r2SCAN+U gives FeScF5 in P21/c a total magnetic moment per atom of 0.00 μB/atom.

DFT (r2SCAN) predicts that Ir1 Rh2 Sc1 in Cmmm has a shortest Rh–Ir distance of 2.73 Å and a shortest Sc–Rh distance of 2.73 Å.

DFT (r2SCAN) predicts that Ca1 Pd1 Y1 in C2/m has a bulk modulus under hydrostatic loading of 47.4 GPa.

DFT (r2SCAN) predicts that Hf1 Ru2 Si1 in Fm-3m has a hydrostatic pressure coefficient of the energy gap of 6.0 meV/GPa, a calculated derivative of the band gap with respect to ln V of -1.48 eV, a calculated a_V (lowest direct gap) of -1.67 eV and a bulk modulus under hydrostatic loading of 246 GPa.

DFT (r2SCAN) gives Al1 Ca8 Pd2 in C2/m a principal component of the electric field gradient at the palladium site of -2.02 ×10²¹ V/m², an EFG asymmetry (Pd) of 0.16, a Pd quadrupolar coupling constant C_Q (absolute value) of 32.2 MHz, a highest Pd NQR frequency of 9.62 MHz, a principal component of the electric field gradient at the aluminum site of -0.40 ×10²¹ V/m² and an EFG asymmetry (Al) of 0.71.

r2SCAN+rVV10 shifted to the HSE06 gap predicts that Cs1 Gd1 Te2 in R-3m has a n(0) of 2.49, a clamped-ion dielectric permittivity ε(∞) of 6.18, an index of refraction n for 589 nm light of 2.84, a Δn (long-wavelength limit) of 0.125, a birefringence (λ = 589 nm) of 0.309 and a direct absorption onset at α = 1 μm⁻¹ of 2.32 eV.

DFT (r2SCAN) predicts that Ge4 Pt5 Sr2 in Fmmm has a small-sphere absorption in water over the 400–700 nm range of 20 μm²/μm³ and a small-sphere absorption in water over the 700–1350 nm range of 6.1 μm²/μm³.

DFT (r2SCAN) predicts that O6 Rh2 V1 in P321 has a Rh 4d projected DOS at the Fermi level (states/eV per Rh atom) of 0.83, a V 3d projected DOS at the Fermi level (states/eV per V atom) of 0.30 and an O 2p projected DOS at the Fermi level (states/eV per O atom) of 0.26.

DFT (r2SCAN) gives Fe1 Mo1 Ni1 Rh1 in I-4m2 a Bader volume averaged over Mo sites of 13.5 Å^3, a Bader volume averaged over Fe sites of 10.7 Å^3, a Bader volume averaged over Ni sites of 11.6 Å^3 and a Bader volume averaged over Rh sites of 15.7 Å^3.

DFT (r2SCAN) predicts that O1 Sc3 V1 in P4/mmm has a volume dependence of the magnetic moment, ∂ln m/∂ln V of 0.33 and a bulk modulus under hydrostatic loading of 94.3 GPa.

DFT (r2SCAN) predicts that Zr6CO in P-31c has an unscreened intraband plasma energy of 2.07 eV, a minimum unscreened plasma energy over polarizations of 1.96 eV, a lowest volume plasmon energy E_p of 10.22 eV, a solar absorptance of an opaque sample of 46 %, a daylight transmittance of a 10 nm film of 22 % and a spectral extent of optical hyperbolicity of 0.00 eV.

r2SCAN+rVV10 predicts that C10H16ClNO in P21 has an average Bader charge of C of 0.08 e, an average Bader charge of H of 0.14 e, an average Bader charge of O of -1.19 e, an average Bader charge of N of -1.11 e and an average Bader charge of Cl of -0.76 e.

r2SCAN+rVV10 gives C24H20O4PRe in I-4 a Pugh's ratio B/G of 3.39, a longitudinal sound velocity v_L of 3.19 km s⁻¹, a transverse wave speed c_T of 1.47 km s⁻¹, an average sound velocity of 1.65 km s⁻¹, a Debye temperature (Θ_D) of 226 K and a κ_min of 0.72 W m-1 K-1.

DFT (r2SCAN) predicts that Co1 La1 P2 Ru1 in I-4m2 has a Drude plasma energy ħΩ_p of 3.81 eV, a root mean square (RMS) electron velocity on the Fermi surface of 5.02 ×10⁵ m/s, a resistivity–mean free path product (ρλ) of 17.7 ×10⁻¹⁶ Ω m², a lowest Drude plasma frequency of 3.68 eV, a maximum plasma frequency of 4.04 eV and a resistivity–mean free path product along the best axis of 14.3 ×10⁻¹⁶ Ω m².

r2SCAN+rVV10 gives At6 Cs2 Li1 Yb1 in Fm-3m an average Bader charge of Cs of 0.84 e, an average Bader charge of Li of 0.90 e, an average Bader charge of Yb of 1.65 e and an average Bader charge of At of -0.70 e.

r2SCAN+rVV10 shifted to the HSE06 gap predicts that Br6 Ir1 Tl1 in C2/m has a calculated onset–gap separation (E_onset − E_gap) of 0.20 eV, a direct absorption onset at α = 10 μm⁻¹ of 1.87 eV, a coefficient of direct absorption for 589 nm light of 10 per μm and an ideal solar cell efficiency for a 0.5 μm thick absorber with direct absorption only of 24.4 %.